Q: What does BEEF-vdW on rev-vdW-DF2 geometries give for an ordered monolayer of the thiol C12H23F3S (R-SH → RS* + ½ H2, R = 12,12,12-trifluorododecyl) on bare Cu(100) (3.16 molecules per nm², 1 per cell) (remark: not checked against measurements; without the metal adatoms that real thiolates bind)?
A: The grafting energy per molecule from the vapour onto the ungrafted surface (favourable when negative) is -1.93 eV.